Calculated properties

[r²SCAN+rVV10] orthorhombic KNaSiF₆ (Pnma, no. 62): magnetic moment per atom = 0.0 μB/atom
[vdW-DF-cx] orthorhombic Si₂Te (Cmcm, no. 63): magnetic moment per atom = 0.0 μB/atom
[r2SCAN meta-GGA] orthorhombic ZrNbSi (Pnma, no. 62): magnetic moment per atom = 0.0 μB/atom
[r²SCAN+rVV10] monoclinic GdCl₃ (C2/m, no. 12): magnetic moment per atom = 0.0 μB/atom [measured: GdCl3 (P63/m): saturation moment per atom 1.75 μB]
[HSE06 hybrid DFT] tetragonal ordered Ba₀.₂₅Sr₀.₇₅TiO₃ (I4mm, no. 107): magnetic moment per atom = 0.0 μB/atom
[r²SCANh] wurtz-stannite Cu₂HgSiS₄: magnetic moment per atom = 0.0 μB/atom
[r2SCAN meta-GGA] hexagonal Sc₅Rh₂ (P6₃/mmc, no. 194): magnetic moment per atom = 0.2 μB/atom
[r2SCAN meta-GGA] tetragonal CuPdO₂ (P4₂/mmc, no. 131): magnetic moment per atom = 0.0 μB/atom
[r2SCAN meta-GGA] tetragonal TaRh₅Ga₄ (P4/mmm, no. 123): magnetic moment per atom = 0.0 μB/atom
[DFT (PBEsol)] orthorhombic Al₅Ge (Cmmm, no. 65): magnetic moment per atom = 0.0 μB/atom
[r2SCAN meta-GGA] Cs2Pt (P63/mmc): magnetic moment per atom = 0.0 μB/atom
[r²SCAN+D4] orthorhombic SiAs₂: magnetic moment per atom = 0.0 μB/atom
[HSE06+D3] In5SnSb3Te (P1): magnetic moment per atom = 0.0 μB/atom
[r2SCAN meta-GGA] Y2Ni3In5 (Cmc21): magnetic moment per atom = 0.0 μB/atom
[r2SCAN meta-GGA] orthorhombic Y₃P₂S (Immm, no. 71): magnetic moment per atom = 0.0 μB/atom
[HSEsol] tetragonal CaSiP₂ (P4₁2₁2, no. 92): magnetic moment per atom = 0.0 μB/atom
[r²SCAN+rVV10] triclinic CoSn₃Ge₈Te₁₂ (P1, no. 1): magnetic moment per atom = 0.0 μB/atom
[r2SCAN meta-GGA] Ta3MnFe8 (P3m1): magnetic moment per atom = 1.7 μB/atom
[r²SCANh] Y27BN26 (Fm-3m) (remark: the magnetic order is undecided): magnetic moment per atom = 0.0 μB/atom
[r2SCAN meta-GGA] monoclinic Li₅AlSi₂O₈ (P2₁, no. 4): magnetic moment per atom = 0.0 μB/atom
[r2SCAN meta-GGA] SrZr3O (Cmcm) (remark: the magnetic order is undecided): magnetic moment per atom = 0.0 μB/atom
[r2SCAN meta-GGA] rosiaite-type PbSb₂O₆: magnetic moment per atom = 0.0 μB/atom
[r²SCAN+rVV10] monoclinic BaTi₅O₁₁ (P2₁/c, no. 14): magnetic moment per atom = 0.0 μB/atom
[r2SCAN meta-GGA] hexagonal Tc₃Pd (P6₃/mmc, no. 194): magnetic moment per atom = 0.0 μB/atom
[r²SCAN+rVV10] hexagonal Sc₄P₃Te (P6₃/mmc, no. 194): magnetic moment per atom = 0.0 μB/atom
[r²SCANh] Rh2Ge (Pnma): magnetic moment per atom = 0.1 μB/atom
[r²SCAN+rVV10] K2Gd2Sb2Se9 (C2/m): magnetic moment per atom = 0.0 μB/atom
[r2SCAN meta-GGA] orthorhombic Ni₅Si₂ (Cccm, no. 66): magnetic moment per atom = 0.0 μB/atom
[r2SCAN meta-GGA] tetragonal Li₂CaHfF₈ (I4̄, no. 82): magnetic moment per atom = 0.0 μB/atom
[r2SCAN meta-GGA] HfTi2N (C2221): magnetic moment per atom = 0.0 μB/atom
[r²SCAN+rVV10] orthorhombic Y₃C (Immm, no. 71): magnetic moment per atom = 0.0 μB/atom
[HSE06 hybrid DFT] monoclinic NaSr₇Ag₈(AsO₄)₈ (Cm, no. 8) (remark: the magnetic order is undecided): magnetic moment per atom = 0.0 μB/atom